Calculated properties

a collision-limit estimate on r2SCAN-D4//PBE0-D3(BJ) predicts that the gas-phase reaction LaCp2(NCO) → LaCp2 + NCO (remark: not checked against measurements) has a log10 k∞ (s⁻¹), upper bound, 200 °C of -37.5, a log10 k∞ (s⁻¹), upper bound, 300 °C of -27.9 and a log10 k∞ (s⁻¹), upper bound, 400 °C of -21.2.
a collision-limit estimate on ωB97M-V//PBE0-D3(BJ) gives the gas-phase reaction GaCl2(NHiPr) → GaCl2 + NHiPr (remark: not checked against measurements) a log10 k∞ (s⁻¹), upper bound, 200 °C of -17.2, a log10 k∞ (s⁻¹), upper bound, 300 °C of -10.7 and a log10 k∞ (s⁻¹), upper bound, 400 °C of -6.1.